{"formula": "interstitial C at the asymmetric 64° grain boundary (8 -9 1 12)/(3 2 -5 -18) in hcp Ru", "case": "site ranked 66 of 106 from the most stable by a learned potential, 0.8 solute atoms per nm²", "xc": "r2SCAN + Landauer transport", "remark": "this method missed its lab check on pure metals' clean boundaries", "RA_doped − RA_clean [fΩ m²]": -0.017, "resistance-area product [fΩ m²]": 0.675, "average electron reflection coefficient, incident from the (8 -9 1 12) grain [%]": 52.9, "average electron reflection coefficient, incident from the (3 2 -5 -18) grain [%]": 54.8, "Landauer–Büttiker conductance per unit area [×10¹⁵ S/m²]": 0.7971}
{"formula": "bare Cu(111)", "case": "reaction HfCl4 → HfCl3* + Cl* at a full inhibitor layer of acetic acid (bound by AcOH → C2H3O2* + ½ H2; 6.7 per nm²), 1.48 nm² cell", "xc": "rev-vdW-DF2//r2SCAN+rVV10", "remark": "not checked against measurements; from a constrained structure, not a true saddle; the inhibitors move aside, over an unknown barrier; the top may be a constrained point on the way into the layer", "energy of the transition state with respect to the separated reactants [eV]": -0.39, "E_TS(inhibited) − E_TS(uninhibited), each at its best site [eV]": 0.25}